electron-impact ion-pair formation from gas-phase Ru(CO)3(OH2) producing Ru(CO)3⁻ and H2O⁺; ωB97M-V//ωB97X-D3(BJ) (remark: not checked against measurements); thermochemical threshold energy at 0 K: 11.81 eV
hydroxylated α-cristobalite SiO2(101) (single silanols, 4.9 OH/nm²), Cl atom (bonded to Al; accepting 2 H bonds from O) of intact adsorbed AlMe2Cl, coverage 0.61 per nm²; r²SCAN+rVV10; bond length Cl-Al: 2.22 Å; shortest hydrogen-bond length from H to its acceptor (accepted from O): 2.26 Å; height above the adsorbate-free surface's top heavy atom: 1.9 Å
reactant complex of the gas-phase abstraction Pt(MeCp)(CH3)3 + Cl → Pt(cyclo[C(CH2)CHCHCHCH])(CH3)3 + HCl, doublet; ωB97X-D3(BJ); entropy at 298 K and 1 bar relative to the separated reactants: -117.4 J/(mol K); Pt-Cl distance (additional bond between the two reactants): 2.38 Å; Pt-Cl Mayer bond order (additional bond between the two reactants): 0.68; total Hirshfeld charge on the first reactant's atoms: 0.39 e; net spin population on the first reactant's atoms: 0.98
the gas-phase dissociative electron attachment e⁻ + SrCp → Sr + Cp⁻; PBE0-D3(BJ)//ωB97X-D3(BJ) (remark: not checked against measurements); thermochemical threshold energy at 0 K: 1.32 eV
Al(C2H5)3F surface species on an Al3Ta(110) slab with aluminum termination; optB88-vdW//rev-vdW-DF2 (remark: the same calculation in rev-vdW-DF2 missed its lab check); formation energy (against Al(s), CH4(g), HF(g) and H2(g)): 0.76 eV
amorphous oxide with a metal composition of In:Ga:Zn = 4:2:3, O atom (bonded to 3 In and 1 Zn at 1.92 to 2.24 Å), defect-free, quenched sample 3; r2SCAN (remark: such values missed their lab check; a learned potential made the glass); quadrupole coupling C_Q of ¹⁷O: 2.74 MHz; field-gradient asymmetry η: 0.62
pristine Ir(111), F atom (bonded to C; one of 3 alike) of intact adsorbed CF3, coverage 0.98 per nm²; RPBE ΔSCF on r²SCAN+rVV10 geometries (remark: not checked against measurements); core-level F 1s binding-energy shift (relative to F bonded to H in gaseous HF, after adding the adsorbate-free surface's work function): -3.41 eV
bare Ru(0001) surface, reaction [C5H14NSi]* + HfCl4 → Cl* + [C5H14NSi]HfCl3* at a full inhibitor layer of (dimethylamino)trimethylsilane (bound by SiMe3(NMe2) → SiC5H14N* + ½ H2; 1.9 per nm²), 1.57 nm² cell; r²SCAN+rVV10; reacting Hf-N distance at the transition state: 2.19 Å; reacting Hf-Cl distance at the transition state: 3.58 Å; reacting Cl-Ru distance at the transition state: 2.52 Å